First-principles data

DFT-PBEsol predicts that Hf5NbC6 (space group C2/m) (under biaxial strain of -1% in the (001) plane) has a DOS within ~0.4 eV of E_F of 0.189 states/eV per atom. DFT-PBEsol gives Bi (space group P4/nmm) a DOS within ~0.4 eV of E_F of 0.569 states/eV per atom. RPBE gives TaSiC2 (space group P6_3mc) a DOS within ~0.4 eV of E_F of 0.352 states/eV per atom. WC predicts that RbOs2O6 (space group Fd-3m) (+1% biaxial strain in the (001) plane) has a DOS within ~0.4 eV of E_F of 0.599 states/eV per atom.